First-principles data

| formula | case | theory | remark | center-of-mass distance from the midplane of the sheet [Å] | lateral center-of-mass offset from the defect center [Å] | Bader charge of the molecule's atoms together [e] | closest O(molecule)···S(sheet) contact [Å] | closest O(molecule)···Mo(sheet) contact [Å] | O-O distance between the molecule's formerly bonded atoms [Å] |
|---|---|---|---|---|---|---|---|---|---|
| one O2 molecule on free-standing monolayer 1H-MoS2 with one Mo vacancy | dissociated and chemisorbed | r²SCAN+rVV10 | one such state, which may not be the lowest | 1.24 | 1.07 | -2.11 | 1.48 | 2.12 | 2.896 |